- SrSnN2 in I-42d: HSE06 magnetic moment 0.00 μB per atom